{"compound": "a Ga vacancy near the interface of pseudomorphic Al0.25Ga0.75N on GaN(0001)", "system": "1.0 Å into the GaN from interface 1, the Ga face, (0001), of GaN against Al0.25Ga0.75N, at a site bonded to 4 N, Fermi level at the VBM of GaN, against α-Ga", "method": "r²SCAN", "remark": "one site in one model; the defect moves or rebonds away from this site; not checked against measurements", "ΔEf, charge state +3 [eV]": 7.19, "ΔEf, charge state +2 [eV]": 7.53}
{"compound": "aqueous cleavage of the Si-Si bond of SiH2(NH2)-SiH3 (a cluster model of silicon-rich nitride) by F⁻", "system": "3 further explicit waters, etchant at 1 mol/L, associative path", "method": "ωB97M-V/SMD//B3LYP-D4", "remark": "this method missed its lab check", "gas-phase electronic term ΔE‡_gas of the Gibbs energy of activation at 25 °C [kJ mol⁻¹]": -39.3, "continuum solvation correction ΔΔG_solv to the free-energy barrier at 25 °C [kJ mol⁻¹]": 32.9, "ZPE contribution to ΔG‡ at 25 °C [kJ mol⁻¹]": 14.9, "thermal enthalpy component of the free energy barrier at 25 °C [kJ mol⁻¹]": -5.3, "−TΔS contribution to ΔG‡ at 25 °C [kJ mol⁻¹]": 63.6}
{"compound": "GaN(10-10) whose top Ga and N atoms each bear one F and one H respectively, after adsorbing 8.1 HF per nm²", "system": "removal of one surface atom as NH3(g), 0.99 nm² cell", "method": "rev-vdW-DF2//r²SCAN+rVV10", "remark": "not checked against measurements; a rebuilt layer, which a real surface needn't reach; an upper bound", "minimum removal energy over the sites sampled, any ligands coming from the surface [eV]": 1.62}
{"compound": "HfZrO4", "space_group": "Pc", "system": "Sc on Hf's site, net spin 2 μB at charge +1 and 1 μB at charge 0", "method": "HSE06", "remark": "the same atoms are lower as another defect", "mass-weighted atomic displacement between the relaxed +1 and 0 charge states [amu^½ Å]": 2.57, "largest atom displacement on changing charge state, +1/0 [Å]": 0.17}
{"compound": "a single Ag adatom on Re(0001)", "method": "transition-state theory on r²SCAN+rVV10", "remark": "this method missed its lab check on barriers", "adatom hop rate per path along the easy diffusion direction at 25 °C [s⁻¹]": 1.5e+10, "adatom hop rate per path along the easy diffusion direction at 100 °C [s⁻¹]": 3.8e+10}
{"compound": "gallium arsenide", "system": "substitutional Se impurity at the As site adjacent to a H interstitial (Se_As–H_i), net spin 0 μB at charge +2 and 1 μB at charge +1, in a metastable form at charge +1", "method": "HSE06", "remark": "one charge is never the lowest (negative U); the pair isn't bound at some charges; from an extrapolated curve; such barriers missed their lab check, and real ones can be far lower", "classical barrier to electron trapping by the defect in charge state +2, from configuration-coordinate curves [eV]": 0.01}
{"compound": "solid Lu(C13H28N3)(C5H5)2 (C13H28N3 has SMILES CC(C)N=C([N-]C(C)C)N(C(C)C)C(C)C)", "system": "molecular crystal, space group P21/c, 4 formula units per primitive cell, hypothetical packing copied from the Y analogue", "method": "r²SCAN-D4//rev-vdW-DF2", "remark": "the same calculation in rev-vdW-DF2 missed its lab check on differences between like compounds", "ΔE_sub (static, no vibrations) [kJ mol⁻¹]": 123.1, "sublimation enthalpy at 298 K, estimated as the static lattice energy magnitude minus 2RT [kJ mol⁻¹]": 118.2, "DFT-D4 dispersion term in the electronic sublimation energy [kJ mol⁻¹]": 84.8}
{"compound": "hydrolysis of the Si–O bond in SiF3-OTi(OH)3 (titanium silicate cluster model) by water in aqueous solution", "system": "3 further explicit waters, in pure water, associative path", "method": "ωB97M-V/C-PCM//B3LYP-D4", "remark": "this method missed its lab check; the change with temperature is unreliable; the vibrations don't confirm a saddle; the metal has fewer neighbors than in many solids, so may react far more easily than its film; the metal may hold too few waters; forms with a further bridge, which can be much lower, were left out", "log10(k_Eyring/s⁻¹) per bond at 80 °C in pure water": 4.8, "log10(k_Eyring/s⁻¹) per bond at 160 °C in pure water": 4.4}
{"compound": "amorphous In-Ga-O with In:Ga = 2:1", "system": "O atom (bonded to 3 Ga; 3.86 Å from the defect) at interstitial H (charge +1; as a hydroxyl; nearest metals In at 2.5 Å, Ga at 2.6 Å, In at 2.6 Å, Ga at 2.8 Å and In at 2.8 Å)", "method": "r²SCAN", "remark": "not checked against measurements; a learned potential made the glass; without the cell's charged background, about 0.2 eV higher per unit of positive charge; with the core hole its sign may differ", "initial-state O 1s core-level binding energy shift relative to the O average in the defect-free film [eV]": 0.37, "initial-state O 1s core-level shift (CLS) from the same atom's binding energy in the pristine structure [eV]": 0.14}
{"compound": "Y atom occupying an W site in amorphous W64B20N16", "system": "mean over sites", "method": "RPBE on r²SCAN geometries", "remark": "not checked against measurements; a learned potential made the glass", "site-substitution energy against elemental bulk Y and W [eV]": 0.63}
{"compound": "amorphous In-Ga-O with In:Ga = 1:2", "system": "Ga atom (bonded to 4 O; 3.34 Å from the defect) at an O vacancy (charge 0; the missing O was bonded to 2 In and 1 Ga; nearest metals Ga at 1.4 Å, In at 2.1 Å, In at 2.5 Å, Ga at 2.9 Å and Ga at 3.3 Å)", "method": "r²SCAN", "remark": "such values missed their lab check; a learned potential made the glass", "quadrupole interaction constant C_Q of the ⁷¹Ga nucleus [MHz]": 22.5, "quadrupole asymmetry parameter η": 0.69}
{"compound": "(110) MgF2", "system": "ligand transfer F* + GeCl4 → Cl* + GeFCl3, which hands Cl to a top Mg atom (originally bonded to 5 F), 1.58 nm² cell", "method": "HSE06-D3(BJ)//r²SCAN+rVV10", "remark": "r2SCAN+rVV10 missed its lab check on barriers; the ligand ends on another atom; the products lie above the transition state; the saddle covers only part of the step", "overall energy barrier, desorption included (largest energy rise from any state to any later state) [eV]": 1.24}
{"compound": "adsorbate-free β-Si3N4(0001)", "system": "surface Si atom (bonded to 3 N, and to C of the adsorbate; 0.2 Å below the adsorbate-free surface's top heavy atom) beside reacted SiH(NMe2)3 (split into C6H18N3Si (on N and Si) and H (on N)), coverage 0.67 per nm²", "method": "PBEsol ΔSCF on r²SCAN+rVV10 geometries", "remark": "its lab check passed, but had no case like this; the surface is metastable, as it has a lower form; other products may be lower", "Si 2p3/2 BE (vs. E_vac of the adsorbate-free surface, one-point calibration to experiment) [eV]": 105.95, "ΔEB(Si 2p3/2) relative to the substrate line [eV]": -0.77}
{"compound": "paratellurite (tellurium dioxide)", "system": "substitutional Pd impurity at the Te site (Pd_Te), with the pure elements as reservoirs", "method": "rev-vdW-DF2 with HSE06 band edges", "remark": "not checked against measurements", "energy of defect formation with the Fermi level at the gap centre [eV]": 2.48, "preferred defect charge q with the electron chemical potential at mid-gap [e]": -2}
{"compound": "aluminum nitride", "system": "substitutional Ca impurity at the Al site adjacent to a substitutional Ga impurity at the Al site (Ca_Al–Ga_Al), charge +1, spin 1, about C1 symmetry, nucleus: Ca with 5 N at 2.16 to 2.86 Å, part of the defect, 2.22 Å from the atom with the most spin", "method": "r²SCAN on HSE06 geometries", "spin density integrated over the atom's Voronoi cell [electrons]": 0.096}
{"compound": "one adsorbed W atom on a (111)-oriented Pt substrate compressed by 1.5% along both in-plane directions", "method": "r²SCAN+rVV10", "dTS(ad–Pt), shortest, lowest-barrier hop [Å]": 2.31, "adatom height at the transition state of the easiest hop, relative to the clean surface's outermost atom [Å]": 1.61, "atoms-in-molecules (AIM) charge at the saddle point of the minimum-barrier hop [e]": 1.09, "magnitude of the adatom's Hirshfeld spin moment at the transition state of the lowest-barrier hop [μB]": 0.56}